Q: What does r2SCAN+rVV10 give for monoclinic GeNbTe$_{6}$ (Pm)?
A: The density is 6.77 g/cm3, the E$_{hull}$ (compound itself excluded from the hull) is 119 meV atom⁻¹, the cohesive energy per atom is 3.37 eV atom⁻¹ and the total DOS at the Fermi energy is 0.33 per eV per atom.

Task: estimate the HSE06 with spin-orbit coupling result for orthorhombic CdGa$_{4}$Sb$_{4}$Se (Imm2).
Answer: offset of the smallest direct gap above the band gap from the HSE06 hybrid functional with spin-orbit interaction 0.00 eV

Q: What does r2SCAN+rVV10 give for orthorhombic MgHg$_{2}$Se$_{3}$ (Imm2)?
A: The density is 6.56 g/cm3, the E$_{hull}$ (compound itself excluded from the hull) is 34 meV atom⁻¹ and the cohesive energy per atom is 2.51 eV atom⁻¹.

Q: What does r2SCAN+rVV10 give for GeSb3S6 (R3)?
A: The shear modulus G is 9 GPa and the modulus of elasticity in tension is 24 GPa.

Task: estimate the DFT (r2SCAN) result for a (130) slab of orthorhombic FeNiAl$_{5}$ (Cmcm) (spin polarization neglected).
Answer: γ$_{surf}$ 1.66 J/m²

Q: What does hybrid DFT (HSE06) give for Cs6BaCl8 (Fm-3m)?
A: The computed minimum direct band gap is 6.19 eV.

Q: What does hybrid DFT (HSE06) give for tetragonal AgCuMgSiTe$_{4}$ (I-4)?
A: The computed minimum direct band gap is 1.51 eV and the computed energy gap including spin-orbit interaction is 1.29 eV.

Task: estimate the DFT (r2SCAN) result for tetragonal Mn$_{5}$Ga$_{2}$Si (I4/mmm).
Answer: shear modulus G 84 GPa and modulus of elasticity in tension 207 GPa

Q: What does DFT (r2SCAN) give for the (100) surface of MoGe2 (Pnma)?
A: The γ$_{surf}$ is 1.92 J/m².

Q: What does Boltzmann equation in r2SCAN, with O's mass set to 21 give for rhombohedral Zr$_{8}$O$_{2}$N$_{3}$ (R-3m) (temperature: 300, mass of: O, mass: 21.0) (remark: without scattering by electrons; metallic, and in good metals electrons carry most of the heat; the lattice part leaves out scattering by electrons, so may be too high)?
A: The directionally averaged κ$_{L}$ at 300 K from the r2SCAN phonon BTE with one element's mass altered is 15.70 W/m-K, the largest eigenvalue of κ$_{lat}$ (r2SCAN, phonon BTE, T = 300 K, one element's mass altered) is 17.94 W/m-K, the r2SCAN BTE phonon thermal conductivity κ$_{ph}$ in the direction of poorest heat conduction at 300 K, with one element assigned a different mass is 11.24 W/m-K, the ratio of κ$_{ph}$ along the most conductive direction to that along the least conductive at 300 K with one element assigned a different mass (Boltzmann transport, r²SCAN meta-GGA) is 1.60, the direction-averaged κ$_{L}$ at 300 K without isotope scattering (r2SCAN phonon BTE, modified atomic mass for one element) is 16.69 W/m-K and the lattice thermal conductivity along the a axis at 300 K from the Boltzmann transport equation in r2SCAN with the atomic mass of one element changed is 17.94 W/m-K.

Task: estimate the r2SCAN, from the Fermi surface result for CrB-type CaSi.
Answer: ⟨ω$_{p}$⟩ 2.71 eV

Task: estimate the G0W0 from r2SCAN result for triclinic RuP$_{3}$ (P-1).
Answer: electron energy at the onset of rapid impact ionization from G0W0 4.58 eV, computed G0W0 band gap used for the impact ionization rates 1.51 eV, onset of fast hole impact ionization (II) in one-shot GW 4.1 eV and one-shot GW lifetime of electrons 15 eV above the bottom of the conduction band 0.59 fs

Q: What does DFT (r2SCAN) give for monoclinic K$_{2}$CdGeS$_{4}$ (C2)?
A: The volume is 27.9 Å³/atom.

Q: What does DFT (r2SCAN) give for tetragonal Pd$_{2}$Cu$_{5}$Ga (P4/mmm) (spin-orbit: if heavy)?
A: The phonon-limited resistivity at 300 K along the most conductive direction (r2SCAN, with any spin-orbit correction) is 5.75 μΩ·cm, the resistivity anisotropy ρ$_{max}$/ρ$_{min}$ (r2SCAN, with any spin-orbit correction) is 1.75, the phonon-limited resistivity at 77 K from the Ziman formula (r2SCAN, including any spin-orbit correction) is 1.19 μΩ·cm, the d ln ρ$_{e}$-ph/dT at T = 300 K (r2SCAN, SOC-corrected where applicable) is 0.354 % per K, the electron mean free time in the Drude model at 300 K is 25.8 fs and the Drude plasma frequency calculated with r2SCAN is 5.32 eV.

Q: What does DFT (r2SCAN) give for a (103) slab of orthorhombic WGe$_{2}$ (Pnma)?
A: The E$_{vac}$ − E$_{F}$ is 4.60 eV.

Q: What does DFT-PBEsol give for rhombohedral LuTaC$_{2}$ (R-3m)?
A: The computed bandgap energy is 0.00 eV.

Q: What does hybrid DFT (HSE06) give for monoclinic Ca$_{3}$Ga$_{2}$P$_{4}$ (C2/c)?
A: The highest Γ-point phonon frequency without LO–TO splitting (HSE06) is 380 1/cm, the dS/dΩ of the strongest Raman line within 150–450 cm⁻¹ (HSE06) is 1072.3 10⁻⁹ per cm and steradian, the HSE06-calculated total Raman efficiency S$_{tot}$ in the 150–450 cm⁻¹ window without LO lines is 2587.4 10⁻⁹ per cm and steradian, the fraction of the full spectrum's integrated Raman intensity due to the strongest line from 150 to 450 cm⁻¹, calculated with HSE06 is 35 % and the position of the strongest Raman peak between 150 and 450 cm⁻¹ (HSE06) is 316 1/cm.

Q: What does DFT (r2SCAN) give for tetragonal ZnMnSnO$_{4}$ (P4$_{1}$22)?
A: The density is 5.96 g/cm3, the E$_{hull}$ (compound itself excluded from the hull) is 17 meV atom⁻¹ and the cohesive energy per atom is 4.55 eV atom⁻¹.

As measured, In2S3 (I41/amd) has a density of 4.63 g/cm³. As measured, In2S3 (β, I41/amd) has a smallest direct gap of 2.03 eV (300 K, optical).
Task: estimate the HSE06+D3 result for In2S3 (R-3m).
Answer: computed minimum direct band gap 1.85 eV, density 5.05 g/cm3 and E$_{hull}$ (compound itself excluded from the hull) 28 meV atom⁻¹

Task: estimate the r2SCAN+D4 result for tetragonal CuHg$_{2}$BS$_{4}$ (I-4).
Answer: bulk modulus B$_{0}$ 84 GPa

Q: What does DFT (r2SCAN) give for ScPO4 (C2221)?
A: The ΔH$_{f}$ is -3.02 eV atom⁻¹.

Task: estimate the Boltzmann equation in r2SCAN+rVV10 result for tetragonal CuHg$_{2}$GaSe$_{4}$ (I-42m).
Answer: r2SCAN BTE coherent share of κ$_{lat}$ at 300 K 12.00 % and average relative linewidth ⟨Γ/ω⟩ at 300 K from the r2SCAN phonon Boltzmann equation 5.20 %

Task: estimate the r2SCAN, from the optical spectrum result for orthorhombic Y$_{3}$Ni$_{4}$Ga$_{4}$ (Immm).
Answer: ω$_{p}$,intra 3.99 eV

Task: estimate the DFT (r2SCAN) result for a (021) slab of orthorhombic Ca$_{2}$LaRh (Cmcm).
Answer: γ$_{surf}$ 0.59 J/m²

Q: What does r2SCAN+U give for monoclinic CuFeV$_{4}$O$_{12}$ (C2)?
A: The bulk modulus B$_{0}$ is 64 GPa.

Task: estimate the r2SCAN+rVV10 result for a (130) slab of orthorhombic Zr$_{3}$ZnN (Cmcm).
Answer: E$_{vac}$ − E$_{F}$ 3.80 eV

Task: estimate the DFT (r2SCAN) result for a (11-2) slab of monoclinic HgTi(AsO$_{4}$)$_{2}$ (C2/m).
Answer: γ$_{surf}$ 0.57 J/m²

Q: What does hybrid DFT (HSE06) give for cubic Cd$_{2}$Ge$_{3}$O$_{8}$ (P4$_{3}$32)?
A: The computed minimum direct band gap is 3.65 eV.

Task: estimate the hybrid DFT (HSE06) result for monoclinic CaWN$_{3}$ (C2/m).
Answer: computed minimum direct band gap 1.47 eV

Q: What does DFT (r2SCAN) give for a (10-12) slab of trigonal RaSr$_{2}$O$_{3}$ (P-3m1)?
A: The E$_{vac}$ − E$_{VBM}$ is 3.40 eV.

Q: What does r2SCAN+rVV10 give for hexagonal ThCoSn (P-62m)?
A: The total magnetic moment per atom is 0.00 Bohr magnetons per atom.

Q: What does DFT (r2SCAN) give for alpha-Hf2O(PO4)2 (C2/m)?
A: The density is 5.51 g/cm3, the E$_{hull}$ (compound itself excluded from the hull) is -23 meV atom⁻¹ and the cohesive energy per atom is 6.59 eV atom⁻¹.